Computed values

rev-vdW-DF2 predicts that Rh(chd)* → Rh(cyclo[CH2CHCHCHCHCH])* + H* on Rh(100) (chd: 1,3-cyclohexadiene) (remark: this method missed its lab check) has an Ea from the adsorbed reactant of 0.77 eV.